| compound | space group | functional | remark | top zone-centre optical mode [1/cm] |
|---|---|---|---|---|
| thallium(I) iodate | R3m | DFT (r2SCAN) | without LO-TO splitting | 747 |
| elpasolite K2NaScF6 | Fm-3m | DFT (r2SCAN) | has imaginary modes; without LO-TO splitting | 540 |
| HfCuF$_6$ | Fm$\bar{3}$m | DFT (r2SCAN) | has imaginary modes; without LO-TO splitting | 680 |
| KMgCl3 | P4/mbm | DFT (r2SCAN) | without LO-TO splitting | 285 |
| Ba2Ag2Se3 | C2/m | r2SCAN+rVV10 | without LO-TO splitting | 172 |
| Y2O2(CO3) | Cmcm | DFT (r2SCAN) | without LO-TO splitting | 1577 |
| SrCoGe2O6 | C2/c | r2SCAN+U | without LO-TO splitting | 829 |
| CdErCsTe$_3$ | Cmcm | r2SCAN+rVV10 | without LO-TO splitting | 171 |
| LaRbO$_2$ | R$\bar{3}$m | DFT (r2SCAN) | without LO-TO splitting | 418 |
| Al$_2$GaScS$_6$ | C2/c | DFT (r2SCAN) | without LO-TO splitting | 476 |
| cesium titanium trichloride | C2/m | r2SCAN+U+rVV10 | without LO-TO splitting | 312 |
| FeGeMoO$_6$ | P4$_2$nm | r2SCAN+U | without LO-TO splitting | 820 |
| KCu2H3S2O10 | C2/m | DFT (r2SCAN) | has imaginary modes; without LO-TO splitting | 3537 |
| SrCuSeF | P4/nmm | DFT (r2SCAN) | without LO-TO splitting | 305 |
| Zn2(SeO3)F2 | Pnma | DFT (r2SCAN) | without LO-TO splitting | 848 |
| Nb2CS MAX phase | P63/mmc | DFT (r2SCAN) | without LO-TO splitting | 643 |